DFT results

[r2SCAN] substitutional S on Ti sites at the (131) twin boundary of C54-TiSi2, one solute atom per 0.73 nm², Miller indices for the setting with short a, intermediate b and long c (remark: not checked against measurements): change in ideal work of separation per segregant atom, Rice-Wang thermodynamic model, segregant remaining at its as-fractured site (negative if embrittling) = -3.00 eV, solute-induced change in work of separation, without solute migration to a more stable surface site = -0.66 J/m^2, FS segregation energy of the solute from a substitutional site in bulk TiSi2, solute remaining at the site exposed by cleavage (negative = bound) = -3.79 eV
[r2SCAN] ruthenium metal [P63/mmc, hexagonal], unsupported nanowire of diameter 1.15 nm with its axis along [10-10], made, 36 atoms per unit cell (remark: not checked against measurements; magnetic here, unlike the bulk, perhaps spuriously): per-atom excess energy E_exc vs. bulk (0 K) = 1.007 eV/atom, (E − E_bulk)/A at 0 K (A the nominal surface area) = 3.43 J/m^2
[HSE06] polar orthorhombic zirconium oxide, interstitial phosphorus atom (P_i) (remark: a lower state may be missing; the host's gap may be too narrow; this method missed its lab check): (1+/3+) thermodynamic transition level above the valence band edge = 3.64 eV, (1+/3+) thermodynamic transition level below the conduction band edge = 1.89 eV
[rev-vdW-DF2 on r2SCAN+rVV10 geometries] amorphous SiO2 (OH/Si = 1/6, modeled as Si36O75H6), one H2O molecule, at the migration bottleneck of one glass model, centred 2.34 Å from the nearest atom before gas insertion, tightest contact 2.34 Å from guest H to host O (remark: not checked against measurements; the glass is a bond-switching model; a lower path may be missing): overall permeation barrier along the optimal minimum-energy path (MEP) through the glass, referenced to the isolated gas species = -0.12 eV, activation energy for diffusion, from the most stable site to the top of the easiest path through the glass = 0.61 eV
[r2SCAN+rVV10] a single Cu adatom on bare β-Si3N4(0001) (remark: this method missed its lab check on metal adatoms; the surface is metastable, as it has a lower form): E_ads (vs. isolated atom, negative = bound) = -3.677 eV
[r2SCAN] low quartz (silicon dioxide), arsenic-for-silicon substitution adjacent to a silicon vacancy (As_Si–V_Si), charge state -3: O Bader charge (one atom, 2.9 Å from the defect center) = -1.62 e, O Bader charge (one atom, 3.0 Å from the defect center) = -1.54 e, O Bader charge (one atom, 3.1 Å from the defect center) = -1.62 e, Si Bader charge (one atom, 3.5 Å from the defect center) = 3.17 e, O Bader charge (one atom, 4.0 Å from the defect center) = -1.61 e, Si Bader charge (one atom, 4.1 Å from the defect center) = 3.25 e
[RPBE//rev-vdW-DF2] SiCl2N(C(CH3)(NCH3))(CH3) adsorbed on Ru/Si-terminated CsCl-type RuSi(110) (remark: the same calculation in rev-vdW-DF2 missed its lab check): ΔE_f (references: CH4(g), NH3(g), SiH4(g), HCl(g), H2(g)) = 3.24 eV
[LAK on r2SCAN geometries] non-crystalline InGaZnO4, O atom (bonded to 1 Ga and 3 Zn at 1.83 to 2.13 Å), undefected host, quenched structure no. 5 (remark: such values missed their lab check; a learned potential made the glass): ¹⁷O quadrupole coupling constant (C_Q) = -3.85 MHz
[rev-vdW-DF2] TiCl4 adsorbed on bare Ir(111), coverage 0.98 per nm², intact: shortest interfacial Ti-Ir bond, adsorbate Ti to substrate Ir = 2.39 angstrom
[ωB97M-V//r2SCAN+rVV10] hydroxylated rutile SnO2(110) (4.7 terminal OH nm⁻², 4.7 bridging OH nm⁻²), reaction (O)2Sn(NMe2)2* + H2O → (O)2Sn(NMe2)(OH)* + HNMe2 (co-reactant's ligand exchange; following O-H* + Sn(NMe2)4 → O-Sn(NMe2)3* + HNMe2 and then O-H* + O-Sn(NMe2)3* → (O)2Sn(NMe2)2* + HNMe2; the grafted Sn is bonded to two O of the surface), 1.29 nm² surface cell (remark: not checked against measurements; sensitive to the slab's thickness; the starting fragment isn't quite the equation's): binding energy before reaction (negative if bound) = -0.74 eV, E_rxn (separated products vs. separated reactants) = -0.07 eV, reaction energy ΔE, separated reactants → separated products, at the most favorable site found = -0.03 eV, reaction energy ΔE, separated reactants → adsorbed products (before desorption) = -1.06 eV, product desorption energy = 0.99 eV
[rev-vdW-DF2//r2SCAN+rVV10] surface-fluorinated β-Ga2O3(010), 11.6 F nm⁻², reaction Ga(C2H5)* + F* + Zn(C2H5)2(g) → Ga(C2H5)2* + ZnF(C2H5)(g) at a top Ga atom (originally bonded to 3 F and 2 O), 1.37 nm² surface cell (remark: not checked against measurements; a state may be metastable; the surface is metastable, as it has a lower form): reaction energy for uptake of the ligand = 0.60 eV
[r2SCAN+rVV10 on rev-vdW-DF2 geometries] bare Ta(110), ordered monolayer of the phosphonic acid C6H7O3P (R-PO(OH)2 → RPO3H* + ½ H2, R = phenyl) (remark: this kind of calculation missed its lab check; at one density or more, a proton has passed between the heads, so the equation gives their average form): molecular areal density of lowest energy per molecule (candidates 3.72, 4.35 and 5.21) = 3.72 molecules/nm²
[ωB97M-V//ωB97X-D3(BJ)] the gas-phase dissociation SbO2Br → SbO2 + Br (remark: not checked against measurements): dissociation energy at 0 K = 1.83 eV
[r2SCAN] monoclinic HfO2 [P21/c], N on O's site next to interstitial H, charge +2, at a 3-fold site of O, C1 symmetry, atom: the defect's H, with 1 N as neighbours: highest local vibrational mode (LVM) frequency with only this atom allowed to move = 3291 1/cm, ν̃_E (intermediate-stiffness axis, all other atoms fixed) = 1404 1/cm, Einstein wavenumber along the softest principal axis (all other atoms fixed) = 786 1/cm
[r2SCAN+rVV10] a free-standing (101) film of 8 cation layers cut from polar orthorhombic (Pca21) Hf0.5Zr0.5O2, polar axis c, Hf and Zr in alternate planes, with 1 × (O replaced by 2 F) on each face per 37 Å² cell (remark: not checked against measurements; includes the effect of the field from its faces' net charge; it may have no barrier to the lower form; only metastable): slab excess energy over the bulk crystal and isolated HF and H2O at 0 K, divided by the combined area of both faces = 0.756 J/m^2, formation energy relative to bulk monoclinic P21/c and gas-phase HF and H2O at 0 K = 255.8 meV per cation, reaction energy relative to the bare film per O replaced by 2 F, consuming HF and releasing H2O (negative if favorable) = -3.333 eV, energy relative to the most stable structure found for this film = 30 meV per cation
[PBEsol on r2SCAN geometries] amorphous ZnSnO3 with one added Cu atom, q = +1, E_F = E_g/2 above the VBM, average of the lowest-energy sites of all cells (remark: not checked against measurements; a learned potential made the glass): solution energy relative to bulk Cu = -0.39 eV, solution energy relative to a free Cu atom = -4.47 eV
[r2SCAN+rVV10] tetragonal polymorph of Hf0.5Zr0.5O2 (P42/nmc) with 6.25% of its cation sites taken by La and 6.25% by Ta, in-plane lattice fixed to the polar phase's (001) plane at -2% biaxial strain, most stable orientation of this phase, one Hf14Zr14La2Ta2O64 special quasirandom structure: Q_Bader(La), mean = 2.15 e, Q_Bader(Hf), mean = 2.73 e, Q_Bader(Zr), mean = 2.70 e, Q_Bader(Ta), mean = 2.99 e, Q_Bader(O), mean = -1.35 e
[PBEsol + harmonic transition-state theory on rescaled r2SCAN geometries and vibrations] AlIr [Pm-3m, cubic], H_i migration, excl. tunneling effects (remark: not checked against measurements; the real crystal is probably full of vacancies, unlike this ideal one; most of the impurity would be trapped at vacancies, so a measured diffusivity would be lower): log₁₀ D (D in m²/s) at 100 °C = -14.8, log₁₀ D (D in m²/s) at 400 °C = -10.9, log₁₀ D (D in m²/s) at 800 °C = -9.2, apparent activation energy of the diffusion coefficient at 400 °C = 0.64 eV, log10 D_0 (D_0 in m²/s, T = 400 °C) = -6.2
[r2SCAN] wurtzite AlN with Zn on 12.5% of the cation sites and Hf on 12.5% of the cation sites, stress-free, one quasi-random Al36Zn6Hf6N48 cell (remark: the same calculation in r2SCAN+rVV10 missed its lab check): kt² = 12.2 %
[r2SCAN-D4//ωB97X-D3(BJ)] gas-phase dissociative ionization e⁻ + BH2(NHMe) → BH(NHMe)⁺ + H + 2 e⁻ (remark: not checked against measurements): thermochemical threshold at 0 K = 11.12 eV
[harmonic transition-state theory on rev-vdW-DF2] surface decomposition of Al(CH3)* to Al* + CH3* on the mixed Al/Ni termination of NiAl(110) (remark: this method missed its lab check on barriers): 200 °C forward rate constant, log10(k/s⁻¹) = -3.4, 300 °C forward rate constant, log10(k/s⁻¹) = -0.7, 400 °C forward rate constant, log10(k/s⁻¹) = 1.2, log10 of the reverse rate constant in s⁻¹ at 300 °C, per site at unit coverages = 11.3
[r2SCAN+rVV10] clean Ti(0001) surface, etch step HCl(g) → Cl (on 3 Ti) + H (on 3 Ti) (HCl breaking its H-Cl bond), 1.19 nm² surface cell (remark: r2SCAN+rVV10's magnetism here may be an artefact): ZPVE correction to ΔE_rxn (product relative to separated reactants) = 0.04 eV
[RPBE//rev-vdW-DF2] reaction RhO(EtCp)* → RhO* + (EtCp)* on Rh(211) (remark: a bond is so stretched that an adsorbate may be little more than its pieces; the saddle has no imaginary mode on a rigid slab; the barrier may be far too high, as the path may not begin at the reactant's lowest pose): transition-state energy relative to the adsorbed reactant = 0.33 eV
[HSE06] 2H-molybdenum(IV) sulfide [P63/mmc, hexagonal], manganese-for-molybdenum substitution (Mn_Mo) (remark: this method missed its lab check on levels): ZPL (e⁻ capture at q = 0) = 0.77 eV, structural relaxation energy after a defect of charge 0 captures an electron = 0.08 eV, average phonon energy for electron capture in charge state 0 = 25 meV, lower bound on the electron–phonon coupling strength (Huang–Rhys S) for electron capture at defect charge 0 = 3.3, classical energy barrier to non-radiative electron capture by the defect in charge state 0 = 1.43 eV, luminescence band maximum for radiative capture of an electron by the defect with charge 0 = 0.68 eV